Calculated properties

(100) orthorhombic YB surface [No. 63], 7.0 Å thick layer by r²SCAN+D3(BJ) -> DOS near EF (about ±0.2 eV) 0.616 states/eV per atom
anti-NiAs-type niobium(III) nitride, As_N, on 1 of 18 sublattice sites by rev-vdW-DF2 (remark: doubtful: it includes the strain energy of another functional's geometry) -> substitution energy E_sub 6.03 eV
monoclinic AgCu2 [No. 8], Fe_Cu (site 3 of 6), on 1 of 24 sublattice sites by vdW-DF2 -> DOS near EF (about ±0.4 eV) 0.355 states/eV per atom, spin polarization P close to the Fermi level -17.17 %, cell spin magnetic moment 2.439 μB, largest single-site spin moment (m_max) 2.540 μB
rhombohedral V2Co3NiSi6 [No. 160], neutral Vac_Si (site 3 of 6), 36-atom host supercell, chemical potentials taken from the elemental phases by HSE06 (remark: doubtful: it includes the strain energy of another functional's geometry) -> formation energy E_f 3.60 eV
(10-11) rhombohedral La2CuAl6Si4 surface [No. 166], 10.8 Å thick layer by HSEsol -> DOS near EF (about ±0.2 eV) 0.264 states/eV per atom
(100) tetragonal ordered Cd0.25Zn0.75O surface [No. 121], 7.0 Å thick layer by PBEsol -> specific surface energy 1.88 J/m^2
tetragonal La3TiPd12 [No. 123] by r²SCAN+D3(BJ)-ATM+SOC -> DOS near EF (about ±0.4 eV) 0.272 states/eV per atom
trigonal Mn2GeI6 [No. 162] by LDA (remark: not the ground state) -> total magnetic moment per atom 1.11 Bohr magnetons per atom
beta-distrontium silicate by LDA (remark: doubtful: it includes the strain energy of another functional's geometry) -> formation energy from the elements -3.41 eV/atom; vs lab value: formation enthalpy -2329 kJ/mol (monoclinic)
rhombohedral Zr4NbCN4 [No. 166], neutral B_i, 30-atom host supercell, chemical potentials taken from the elemental phases by MACE-MPA-0 (machine-learned potential) -> formation energy E_f 3.44 eV
Zr2Ti2As4Te3Se [C2] by N12 (remark: doubtful: it includes the strain energy of another functional's geometry) -> formation energy from the elements -0.84 eV/atom
trigonal CoPt2Ni3 [No. 156] by HSE06 -> total magnetic moment per atom 0.84 Bohr magnetons per atom
Y2MnAuC [P4/mmm] by PBEsol -> DOS near EF (about ±0.4 eV) 0.726 states/eV per atom, largest single-site spin moment (m_max) 2.212 μB
monoclinic HfSeTe [No. 12], neutral V_Te, 36-atom host supercell, chemical potentials taken from the elemental phases by r2SCAN (remark: doubtful: it includes the strain energy of another functional's geometry) -> formation energy E_f 2.85 eV
orthorhombic ordered PbS0.25Se0.5Te0.25 [No. 65], P_Se, on 1 of 8 sublattice sites by HSE06 (remark: doubtful: it includes the strain energy of another functional's geometry) -> substitution energy E_sub 2.15 eV
(001) orthorhombic InCrO3 surface [No. 62], 10.3 Å thick layer by HSE06 (remark: not the ground state) -> specific surface energy 1.59 J/m^2